[transition-state theory on PBEsol with r²SCAN+rVV10's prefactor] a single Cr adatom at a close-packed step of Pt(100) (remark: the same calculation in r2SCAN+rVV10 missed its lab check on barriers; the prefactor is assumed, and may be tenfold off): step-down rate per path via exchange with a step-edge atom at 25 °C = 7400 s⁻¹, step-down rate per path via exchange with a step-edge atom at 100 °C = 440000 s⁻¹, step-down rate per path via exchange with a step-edge atom at 250 °C = 4.7e+07 s⁻¹, step-down rate per path via exchange with a step-edge atom at 400 °C = 6.3e+08 s⁻¹
[transition-state theory on r²SCAN+rVV10 with RPBE's prefactor] single Ru adatom at a B step (with a triangular microfacet) of fcc Co(111) (remark: this method missed its lab check on barriers; the prefactor is assumed, and may be tenfold off): step-down rate per path via exchange with a step-edge atom at 25 °C = 2.9e+09 s⁻¹, step-down rate per path via exchange with a step-edge atom at 100 °C = 1.1e+10 s⁻¹, step-down rate per path via exchange with a step-edge atom at 250 °C = 4.9e+10 s⁻¹
[transition-state theory on r²SCAN+rVV10] single gold adatom at the B-type step edge, with its triangular microfacet, on zinc (0001) (remark: this method missed its lab check on barriers; the adatom is metastable, as it's lower once it enters or rearranges the surface; the prefactor is assumed, and may be tenfold off; only a scale, as the barrier is under 3 kT): step-down rate per path via exchange with a step-edge atom at 25 °C = 4.2e+11 s⁻¹, step-down rate per path via exchange with a step-edge atom at 100 °C = 5.2e+11 s⁻¹, step-down rate per path via exchange with a step-edge atom at 250 °C = 6.8e+11 s⁻¹, step-down rate per path via exchange with a step-edge atom at 400 °C = 7.8e+11 s⁻¹
[transition-state theory on PBEsol with r²SCAN+rVV10's prefactor] a single Zn adatom at a B step (with a triangular microfacet) of Ag(111) (remark: the same calculation in r2SCAN+rVV10 missed its lab check on barriers; the prefactor is assumed, and may be tenfold off; only a scale, as the barrier is under 3 kT): step-down rate per path via exchange with a step-edge atom at 400 °C = 1.6e+11 s⁻¹
[transition-state theory on r²SCAN+rVV10] single Mn adatom at a close-packed step on vicinal Al(100) (remark: this method missed its lab check on barriers; the adatom is metastable, as it's lower once it enters or rearranges the surface; the prefactor is assumed, and may be tenfold off): step-down rate per path via exchange with a step-edge atom at 25 °C = 4.2e+07 s⁻¹, step-down rate per path via exchange with a step-edge atom at 100 °C = 4.4e+08 s⁻¹, step-down rate per path via exchange with a step-edge atom at 250 °C = 6.2e+09 s⁻¹, step-down rate per path via exchange with a step-edge atom at 400 °C = 2.7e+10 s⁻¹
[transition-state theory on PBEsol with r²SCAN+rVV10's prefactor] isolated Sn adatom at the A-type step (square microfacet) of Re(0001) (remark: the same calculation in r2SCAN+rVV10 missed its lab check on barriers; the prefactor is assumed, and may be tenfold off): step-down rate per path via exchange with a step-edge atom at 25 °C = 45 s⁻¹, step-down rate per path via exchange with a step-edge atom at 100 °C = 5500 s⁻¹, step-down rate per path via exchange with a step-edge atom at 250 °C = 1.3e+06 s⁻¹, step-down rate per path via exchange with a step-edge atom at 400 °C = 2.7e+07 s⁻¹